Simulation summary

Calculations on interstitial Se in příbramite (CuSbSe2) (space group Pnma) with r²SCAN+rVV10 with HSE06 band edges yield an emission FWHM at 300 K for electron capture in charge state +1 of 0.19 eV. With r²SCAN+rVV10 with HSE06 band edges, we obtain for Fe on Y's site in Y2TeSe2 (space group Immm) an emission FWHM at 300 K for electron capture in charge state 0 of 0.30 eV.